DFT results

According to HISS + transition-state theory with r²SCAN prefactors, V_O defect in amorphous In-Ga-Zn oxide, In/Ga/Zn = 1/3/2 (number of atoms: 168, sample index: 5) (remark: a learned potential made the glass; not checked against measurements) has an activation energy of the defect's diffusivity at charge +2, 100 to 400 °C of 1.67 eV and a log10 D0 (cm²/s), q = +2, 100–400 °C of -1.0.

According to r²SCAN with a full core hole, an O atom (of a hydroxyl; neighbours Ga at 2.01 Å (which has 4 O), Zn at 2.07 Å (4 O), In at 2.27 Å (5 O); H at 1.013 Å; 1.01 Å from the defect) at interstitial H (charge +1; as a hydroxyl; nearest metals Ga at 2.4 Å, In at 2.6 Å, In at 2.6 Å, Zn at 2.7 Å and Zn at 2.9 Å) in a-InGaZnO (In:Ga:Zn = 1:3:6) (remark: such values missed their lab check; a learned potential made the glass) has a defect-induced shift of the same atom's O K-edge onset of 1.96 eV and an O K-edge XAS spectral centroid relative to that of the same atom in the absence of the defect of 0.91 eV.

At the RPBE//r²SCAN+rVV10 level, the etch step (*Si)SiH2F + HF(g) + H2O(g) → *SiH + H2O(g) + SiH2F2(g) (HF breaking the last Si-Si back bond, with H2O as the proton's relay) on slab of Si(111) whose top-layer atoms are each capped with one H (1.15 nm² surface cell) (remark: not checked against measurements) shows an energy of co-adsorption of both molecules prior to reaction (exothermic negative) of -0.28 eV, an overall reaction energy (isolated reactants to isolated products) of -1.36 eV, an energy change on forming the adsorbed products from the separated reactants of -1.20 eV and an energy to remove the two co-adsorbed product molecules to the gas phase of -0.16 eV.

According to LAK on r²SCAN geometries, a Ga atom (neighbours O at 1.82, 1.83, 1.87 and 1.87 Å; nearest metal Zn at 2.95 Å; 4.27 Å from the defect) at an O vacancy (charge +1; the missing O was bonded to 1 Ga and 3 Zn; nearest metals Ga at 1.7 Å, Zn at 1.8 Å, Zn at 2.6 Å, Zn at 2.6 Å and Zn at 3.5 Å) in amorphous Ga-Zn oxide (Ga:Zn = 1:2) (remark: a learned potential made the glass; this form is never the stable one in HSE06) has a s contribution to the local spin moment in the PAW sphere of 0.002 electrons, a p-orbital spin population in the atom's PAW sphere of 0.003 electrons and a net spin of d character in the atom's projector augmented-wave sphere of 0.001 electrons.